[HSE06] LiTaO3 [Pnma]: theoretical minimum direct band gap = 4.155 eV; vs expt.: LiTaO3 (R3c): smallest direct gap = 4.9 eV (298 K)
[PBEsol] BaTeF6 [#5]: theoretical minimum direct band gap = 4.596 eV
[LDA] CdBiAsO5 [#2], (001) in-plane biaxial strain of +3%: theoretical minimum direct band gap = 3.176 eV
[evGW0@r2SCAN] B4P3As [#156]: theoretical minimum direct band gap = 3.530 eV
[HSE06] SrHfSe3 [#140]: theoretical minimum direct band gap = 1.667 eV
[HSE06] K4InBrCl4 [#8], (001) in-plane biaxial strain of -2.4%: theoretical minimum direct band gap = 3.997 eV
[r2SCAN] KNaBeGeCl6 [R3], +2% biaxial strain in the (0001) plane, other dimensions held: theoretical minimum direct band gap = 4.732 eV
[HSE06] YAgMo2O8 [P-3m1]: theoretical minimum direct band gap = 5.074 eV
[HLE17] Cs2BaPb2Te4 [#12]: theoretical minimum direct band gap = 1.356 eV
[HSE06] LiCaBi [#194]: theoretical minimum direct band gap = 1.029 eV
[optB88-vdW] B7P4Sb3 [#160]: theoretical minimum direct band gap = 0.939 eV
[DSH] TlSbF8 [Amm2]: theoretical minimum direct band gap = 6.234 eV, median energy of optical excitations = 15.97 eV
[HSE06] ZrTi3O8 [#6], +2.4% axial strain in the [010] direction: theoretical minimum direct band gap = 4.142 eV
[HSE06] Cu2ZnSiS2Se2 [#42], at p = 12 GPa: theoretical minimum direct band gap = 2.527 eV, direction-averaged hole mass mh (harmonic mean) = 0.456 m_e
[rev-vdW-DF2] SnSc6Te10 [R-3m], +3% biaxial strain in the (0001) plane: theoretical minimum direct band gap = 0.706 eV
[HSE06] Ag2MgGeS2Se2 [#42]: theoretical minimum direct band gap = 1.431 eV
[PBEsol] InAl3SbAs3 [#25]: theoretical minimum direct band gap = 0.719 eV
[PBEsol] Mg2Zn3S5 [#44], -1% axial strain in the [010] direction: theoretical minimum direct band gap = 2.460 eV
[PBEsol+D3(BJ)] ferroelectric thiourea (CH4N2S): theoretical minimum direct band gap = 3.358 eV
[HSE06] Rb2PbTe2 [Ibam], +1.5% biaxial strain in the (001) plane, other dimensions held: theoretical minimum direct band gap = 1.994 eV, direction-averaged hole mass mh (harmonic mean) = 1.508 m_e, strain energy per atom = 2.039 meV/atom, average in-plane stress (σxx + σyy)/2 (tensile > 0) = 0.449 GPa
[HSE06+D3] GeS2 [#137]: theoretical minimum direct band gap = 2.634 eV, direction-averaged hole mass mh (harmonic mean) = 1.061 m_e
[HSE06] Ge3Cl2Br4 [#164], (0001) in-plane biaxial strain of +2.4%: theoretical minimum direct band gap = 3.128 eV
[GW (G0W0 from r2SCAN)] Sn2Cd3SeTe4 [#8]: theoretical minimum direct band gap = 1.642 eV
[HSE06] Li2Ta2SeO3 [P3m1]: theoretical minimum direct band gap = 2.153 eV
[sX-LDA] MgGa2Te4 [#40]: theoretical minimum direct band gap = 0.631 eV
[WC] Na2LiSbS4 [#82]: theoretical minimum direct band gap = 2.071 eV
[MS2] BaSr3Ca4Bi4S2 [#38]: theoretical minimum direct band gap = 0.838 eV
[LDA] C5H3ClN2O2 [P1], at 2 GPa: theoretical minimum direct band gap = 2.528 eV
[HSE12s] HfSn2PtS8 [#12]: theoretical minimum direct band gap = 1.671 eV
[PBEsol] Cd2ScBiO6 [#146]: theoretical minimum direct band gap = 1.041 eV
[SCAN] PbGeO3 [#59]: theoretical minimum direct band gap = 2.961 eV
[LDA] FeC6Sn2N6 [#147]: theoretical minimum direct band gap = 3.384 eV